Computed values

According to LDA on r²SCAN+rVV10 geometries, an unsupported 8-cation-layer (011) slab cleaved from ferroelectric o-ZrO₂ (Pca21) (polar axis c, with 3 × (O added as a peroxide) on each face per 38 Å² cell) (remark: not checked against measurements) has a vacuum level difference between the polar faces (positive minus negative) of -0.96 eV.
At the PBEsol on r²SCAN+rVV10 geometries level, an unsupported 8-cation-layer (101) slab cleaved from ferroelectric o-Hf₀.₅Zr₀.₅O₂ (Pca21) (polar axis c, Hf and Zr in alternate planes, bare) (remark: not checked against measurements; it may have no barrier to the lower form; only metastable) shows a vacuum level difference between the polar faces (positive minus negative) of -1.96 eV.